- wurtzite AlN (P6$_{3}$mc, No. 186), boron–boron complex (B$_\text{Al}$–B$_\text{Al}$), charge +1, spin 1/2, about C1 symmetry, nucleus: Al with 4 N at 1.88 to 1.93 Å, 4.29 Å from the atom with the most spin: r2SCAN on HSE06 geometries (remark: the isotropic part lacks core polarization) a$_{iso}$(²⁷Al) 17.7 MHz, axial part b of the aluminum-27 hyperfine interaction (A∥ = A$_{iso}$ + 2b) 3.01 MHz
- alpha-Al$_{2}$O$_{3}$ (R-3c, No. 167), fluorine–carbon complex (F$_\text{O}$–C$_\text{Al}$), charge +3, spin 1/2, about C1 symmetry, nucleus: Al with 5 O at 1.81 to 2.00 Å, 2.0 Å from the atom with the most spin: r2SCAN on HSE06 geometries (remark: the isotropic part lacks core polarization) a$_{iso}$(²⁷Al) -12.3 MHz, axial part b of the aluminum-27 hyperfine interaction (A∥ = A$_{iso}$ + 2b) 0.75 MHz